DFT results

| formula | space group | case | theory | net magnetization [μB per atom] |
|---|---|---|---|---|
| CrCu₃ | I4/mmm, No. 139 | - | HSE06 | 0.00 |
| CrMg₅Ni₂O₈ | P4/mmm, No. 123 | - | r2SCAN+rVV10 | 0.45 |
| Fe₂Ni₃Pd₃ | Pm, No. 6 | ε_biax = -1.5% in the (001) plane | AM05 | 1.03 |
| Mn₂SiV | P4/mmm, No. 123 | - | WC | 0.21 |
| beta-uranium sesquinitride | - | - | r2SCAN | 0.60 |
| FePd₅Sb | P4/mmm, No. 123 | ε = -2.25% along [110], all other strain components zero | r2SCAN | 0.00 |
| CrNi₃Te₄ | R3m, No. 160 | parallel (FM) spin order | HSE06 | 0.14 |
| Lu3FeO6 | Cmc21 | - | r2SCAN | 0.50 |